First-principles data

hybrid DFT (HSE06) gives a near-interface N dangling bond back-bonded to two Si for Si3N4 on polar GaN faces (3.4 Å from the N-face GaN (000-1) interface (interface 2) into the amorphous Si3N4) (remark: one site in one model; the defect moves or rebonds away from this site; this method missed its lab check) an ε(+1/0) − E_VBM, GaN of 1.16 eV, a trap depth below the GaN conduction band edge, +1/0 transition of 2.05 eV, a defect level (+1/0) above EV of a-Si3N4 of 0.78 eV and a trap depth below the conduction band of amorphous Si3N4, +1/0 transition of 3.66 eV.
TASK gives an N dangling bond (backed by three Ga) with O in place of the N near the interface of Al2SiO5 on GaN(0001) (d = 1.2 Å into GaN, interface 2: N-polar GaN(000-1)/Al2SiO5) (remark: one site in one model; the same calculation in HSE06 missed its lab check) an ε(+1/0) − E_VBM, GaN of 0.20 eV.
HISS gives a Ga vacancy near the interface of Al2O3 on GaN(0001) (3.4 Å into the GaN from interface 1, the Ga face, (0001), of GaN against Al2O3, at a site bonded to 4 N) (remark: one site in one model; the defect moves or rebonds away from this site; includes a wider rearrangement of the stack; not converged with the cell's size; the same calculation in HSE06 missed its lab check) an ε(+4/+3) − E_VBM, GaN of 0.79 eV, an ε(+3/+2) − E_VBM, GaN of 1.52 eV and an ε(+2/-3) − E_VBM, GaN of 2.24 eV.
HISS predicts that N-vacancy defect near the interface between SiO2 and GaN(1-100) (1.8 Å inside the GaN layer from interface no. 2, 4-fold Ga coordination) (remark: one site in one model; one charge is only metastable; the defect moves or rebonds away from this site; a charge may be bound only by the small cell; the same calculation in HSE06 missed its lab check) has an ε(+3/+2) − E_VBM, GaN of -0.35 eV.
TASK gives an H interstitial near where pseudomorphic Al0.25Ga0.75N meets the (0001) face of GaN (5.2 Å into the Al0.25Ga0.75N from interface 2, the N face, (000-1), of GaN against Al0.25Ga0.75N, bonded to 1 Ga + 1 N at charge +1, bonded to 3 Ga at charge -1) (remark: one site in one model; a metastable level in HSE06; the same calculation in HSE06 missed its lab check) an ε(0/-1) − E_VBM, GaN of 1.35 eV.
hybrid DFT (HSE06) predicts that near-interface Ga vacancy in a pseudomorphic Al0.5Ga0.5N/GaN(0001) heterostructure (6.0 Å into the Al0.5Ga0.5N from interface 2, the N-face (000-1) of GaN against Al0.5Ga0.5N, site bonded to 4 N) (remark: one site in one model; a metastable level; a broken-symmetry spin state; this method missed its lab check) has an ε(+1/0) − E_VBM, GaN of 0.47 eV, a trap depth below the GaN conduction band edge, +1/0 transition of 2.74 eV, an ε(+1/0) − E_VBM, Al0.5Ga0.5N of 0.94 eV and a trap depth below the Al0.5Ga0.5N conduction band edge, +1/0 transition of 3.21 eV.